C10H10N6 (P-1); r2SCAN + spin-orbit coupling; spin splitting of the valence band: 0.00 meV; k-linear spin-splitting coefficient of the valence band: 0.00 eV Å; conduction-electron spin splitting: 0.00 meV; SOC-induced spin-splitting parameter α (conduction band): 0.00 eV Å
C11H9Cl2N3O (P-1); r2SCAN + spin-orbit coupling; spin splitting of the valence band: 0.00 meV; k-linear spin-splitting coefficient of the valence band: 0.00 eV Å; conduction-electron spin splitting: 0.00 meV; SOC-induced spin-splitting parameter α (conduction band): 0.00 eV Å
PbAl12O19 (P63/mmc); r2SCAN + spin-orbit coupling; spin splitting of the valence band: 0.00 meV; k-linear spin-splitting coefficient of the valence band: 0.00 eV Å; conduction-electron spin splitting: 0.00 meV; SOC-induced spin-splitting parameter α (conduction band): 0.00 eV Å
Ba2 Hf3 Se8 (C2/m); r2SCAN + spin-orbit coupling; spin splitting of the valence band: 0.00 meV; k-linear spin-splitting coefficient of the valence band: 0.00 eV Å; conduction-electron spin splitting: 0.00 meV; SOC-induced spin-splitting parameter α (conduction band): 0.00 eV Å
Cu1 Mg1 Se3 Y1 (P21/m); r2SCAN + spin-orbit coupling; spin splitting of the valence band: 0.00 meV; k-linear spin-splitting coefficient of the valence band: 0.00 eV Å; conduction-electron spin splitting: 0.00 meV; SOC-induced spin-splitting parameter α (conduction band): 0.00 eV Å
C13H14Br2Ti (C2/c); r2SCAN + spin-orbit coupling; spin splitting of the valence band: 0.00 meV; k-linear spin-splitting coefficient of the valence band: 0.00 eV Å; conduction-electron spin splitting: 0.00 meV; SOC-induced spin-splitting parameter α (conduction band): 0.00 eV Å
As1 Ge3 P2 (C2/m); r2SCAN + spin-orbit coupling; spin splitting of the valence band: 0.00 meV; k-linear spin-splitting coefficient of the valence band: 0.00 eV Å; conduction-electron spin splitting: 0.00 meV; SOC-induced spin-splitting parameter α (conduction band): 0.00 eV Å
Ba3 Mo2 N2 O6 (R-3m); r2SCAN + spin-orbit coupling; spin splitting of the valence band: 0.00 meV; k-linear spin-splitting coefficient of the valence band: 0.00 eV Å; conduction-electron spin splitting: 0.00 meV; SOC-induced spin-splitting parameter α (conduction band): 0.00 eV Å
AgCuAl2S4 (I-42m); r2SCAN + spin-orbit coupling; spin splitting of the valence band: 0.00 meV; k-linear spin-splitting coefficient of the valence band: 0.05 eV Å; conduction-electron spin splitting: 0.00 meV
As1 F6 I1 Se6 (P2/c); r2SCAN + spin-orbit coupling; spin splitting of the valence band: 0.00 meV; k-linear spin-splitting coefficient of the valence band: 0.00 eV Å; conduction-electron spin splitting: 0.00 meV; SOC-induced spin-splitting parameter α (conduction band): 0.00 eV Å
C32H30Cl4N4O4 (P-1); r2SCAN + spin-orbit coupling; spin splitting of the valence band: 0.00 meV; k-linear spin-splitting coefficient of the valence band: 0.00 eV Å; conduction-electron spin splitting: 0.00 meV; SOC-induced spin-splitting parameter α (conduction band): 0.00 eV Å
C12H26Cl4N2O2Pt (P-1); r2SCAN + spin-orbit coupling; spin splitting of the valence band: 0.00 meV; k-linear spin-splitting coefficient of the valence band: 0.00 eV Å; conduction-electron spin splitting: 0.00 meV; SOC-induced spin-splitting parameter α (conduction band): 0.00 eV Å